First-principles data

At the ωB97X-D3(BJ) level, gaseous Fe(CO)4(NMe3)⁻ (doublet, in loosely held pieces, anion of: tetracarbonyl(trimethylamine)iron) shows a shortest Fe-C distance of 1.772 Å and a Fe-N distance of 5.083 Å.